Calculated properties

Task: estimate the r2SCAN result for B on Si's site next to B on Si's site in 3C-SiC (F-43m) (3C polytype, charge -1, Cs symmetry, local vibrational mode: the 3rd highest of 4, mostly of atoms other than the defect's B and B, in a phonon gap).
Answer: kinetic energy fraction of the mode localized on the smaller contributor of the 2 C neighbors at 1.66 Å from the defect B 0.03

Q: What does r2SCAN give for C on O's site next to La on Zr's site in monoclinic ZrO2 (P21/c) (charge 0, at a 4-fold site of O, C1 symmetry, local vibrational mode: the 2nd highest of 2, an asymmetric Zr-C-Zr stretch) (remark: may lie within the host's longitudinal optical band)?
A: The proportion of the vibrational mode's kinetic energy localised on the carbon of the defect is 0.71, the mode KE fraction on one nearby O is 0.07 and the mode KE fraction on one Zr (2.14 Å from defect C) is 0.02.

Task: estimate the r2SCAN result for nitrogen substituting for oxygen paired with nitrogen substituting for oxygen (NO–NO) in theta-Al2O3 (charge +2, at a 3-fold site of O, Ci symmetry, local vibrational mode: the only one, mainly a stretch of N-N).
Answer: fractional contribution of one of the defect's two nitrogen atoms to the kinetic energy of the mode 0.50 and modal KE fraction on the other defect N 0.50

Q: What does r2SCAN give for silicon substituting for hafnium paired with scandium substituting for hafnium (SiHf–ScHf) in monoclinic HfO2 (charge -2, C1 symmetry, local vibrational mode: the highest of 2, mainly a stretch of O-Si)?
A: The fractional contribution to the kinetic energy of the mode from one oxygen atom located 1.65 Å from the defect silicon is 0.71, the proportion of the vibrational mode's kinetic energy localised on the silicon of the defect is 0.17 and the fractional contribution to the kinetic energy of the mode from one oxygen atom located 1.68 Å from the defect silicon is 0.04.

Task: estimate the r2SCAN result for sulfur substituting for oxygen paired with beryllium substituting for gallium (SO–BeGa) in β-Ga2O3 (charge +1, at a 4-fold site of Ga and a 3-fold site of O, C1 symmetry, local vibrational mode: the only one) (remark: may lie within the host's longitudinal optical band).
Answer: proportion of the vibrational mode's kinetic energy localised on the beryllium of the defect 0.61, fractional contribution to the kinetic energy of the mode from one oxygen atom located 1.60 Å from the defect beryllium 0.17 and fractional contribution to the kinetic energy of the mode from one oxygen atom located 1.61 Å from the defect beryllium 0.08

Task: estimate the r2SCAN result for a hydrogen interstitial paired with aluminum substituting for lanthanum (H_i–Al_La) in hexagonal La2O3 (charge -1, Cs symmetry, local vibrational mode: the 7th highest of 7, mainly a stretch of O-Al).
Answer: proportion of the vibrational mode's kinetic energy localised on the aluminum of the defect 0.34, fractional contribution to the kinetic energy of the mode from one oxygen atom located 1.81 Å from the defect aluminum 0.31, fraction of the mode's kinetic energy on an O atom 1.79 Å from the defect's Al (larger fraction of 2 such atoms) 0.07, fractional contribution to the mode's kinetic energy from the smaller contributor of 2 oxygen atoms 1.79 Å from the defect's aluminum 0.07, fractional contribution to the kinetic energy of the mode from one oxygen atom located 1.78 Å from the defect aluminum 0.06 and angle between the c axis and the displacement of the defect Al atom 1 °

Task: estimate the r2SCAN result for N on S's site next to O on S's site in 2H-MoS2 (P63/mmc) (2H polytype, at the measured lattice, charge -1, C3v symmetry, local vibrational mode: the 3rd highest of 3, shared by the defect's N and O).
Answer: proportion of the vibrational mode's kinetic energy localised on the oxygen of the defect 0.42, proportion of the vibrational mode's kinetic energy localised on the nitrogen of the defect 0.30, kinetic energy fraction of the mode localised on the largest contributor of the 3 Mo neighbours at 2.02 Å from the defect N 0.07, kinetic energy fraction of the mode localized on the 2nd largest contributor of the 3 Mo neighbors at 2.02 Å from the defect N 0.06, 3rd largest fractional contribution to the mode kinetic energy among the 3 Mo neighbors 2.02 Å away from the N of the defect 0.06 and angle between the c axis and the displacement of the defect O atom 1 °

Q: What does r2SCAN give for silicon substituting for indium paired with magnesium substituting for indium (SiIn–MgIn) in InP (charge 0, Cs symmetry, local vibrational mode: the 9th highest of 12 found about its light atoms, in a phonon gap) (remark: further local modes may be missing)?
A: The mode KE fraction on one P (2.54 Å from defect Mg) is 0.03 and the tilt of the defect Si atom's oscillation direction away from ⟨100⟩ is 18 °.

Q: What does r2SCAN give for a hydrogen interstitial paired with tellurium substituting for arsenic (H_i–Te_As) in AlAs (charge 0, C3v symmetry, local vibrational mode: the 2nd highest of 2, a bend or wag of H across its bond to Al, 2-fold degenerate)?
A: The proportion of the vibrational mode's kinetic energy localised on the hydrogen of the defect is 0.96.

Task: estimate the r2SCAN result for the gallium vacancy paired with boron substituting for gallium (VGa–BGa) in GaN (charge 0, C1 symmetry, local vibrational mode: the highest of 6) (remark: the ground state's spin is unsure).
Answer: proportion of the vibrational mode's kinetic energy localised on the boron of the defect 0.51, fractional contribution to the kinetic energy of the mode from one nitrogen atom located 1.59 Å from the defect boron 0.19, fractional contribution to the kinetic energy of the mode from one nitrogen atom located 1.67 Å from the defect boron 0.07, fraction of the mode's kinetic energy on an N atom 1.65 Å from the defect's B (larger fraction of 2 such atoms) 0.07, fractional contribution to the mode's kinetic energy from the smaller contributor of 2 nitrogen atoms 1.65 Å from the defect's boron 0.05 and angle between the c axis and the displacement of the defect B atom 67 °

Q: What does r2SCAN give for N on O's site next to interstitial H in α-quartz GeO2 (P3121) (charge 0, C1 symmetry, local vibrational mode: the highest of 3, mainly a stretch of N-H)?
A: The proportion of the vibrational mode's kinetic energy localised on the hydrogen of the defect is 0.94, the proportion of the vibrational mode's kinetic energy localised on the nitrogen of the defect is 0.07 and the angle between the c axis and the displacement of the defect H atom is 83 °.

Task: estimate the r2SCAN result for N on Se's site next to P on Se's site in 2H-WSe2 (P63/mmc) (2H polytype, at the measured lattice, charge 0, C1 symmetry, local vibrational mode: the 4th highest of 7).
Answer: proportion of the vibrational mode's kinetic energy localised on the phosphorus of the defect 0.86, mode KE fraction on one W (2.40 Å from defect P) 0.09, mode KE fraction on one W (2.41 Å from defect P) 0.03 and angle between the c axis and the displacement of the defect P atom 38 °